DFT results

According to HSE06 with spin-orbit coupling where it matters, averaged at 300 K, over all directions, Ca2Si (Fm-3m) (carriers: holes) has a mean hole mass in HSE06 of 2.55 mₑ. At the HSE06 with spin-orbit coupling where it matters, averaged at 300 K, over all directions level, S₇Te (P2₁) (carriers: holes) shows a mean hole mass in HSE06 of 1.47 mₑ.